Computed values

We ran SevenNet-0 (machine-learned potential) on Pd2LaAsP (space group I4mm, tetragonal) and found that its energy of mixing from LaPd2As2 and LaPd2P2 in the I4/mmm structure is -6.940 meV/atom.